First-principles data

According to SevenNet-l3i5 (machine-learned potential), V2GaInO8 [No. 12] has a K0 of 81 GPa.

According to MACE-MPA-0 (machine-learned potential), Al2PtRu [No. 123] has a K0 of 220 GPa.

At the BEEF-vdW level, BiCaAsO6 [No. 149] shows a K0 of 91 GPa.

At the GGA-PBEsol level, V2NbTaN4 [No. 25] shows a K0 of 348 GPa.

According to HSE06, AgScLa2 [No. 99] has a K0 of 37 GPa.

At the MACE-MPA-0+D3(BJ) (machine-learned potential) level, TiIn2CaO6 [No. 146] shows a K0 of 146 GPa.

At the PET-OMat-S (machine-learned potential) level, CuLaCa2 [No. 99] shows a K0 of 25 GPa.

At the GGA-PBEsol level, SnAuNi2 [No. 225] shows a K0 of 174 GPa.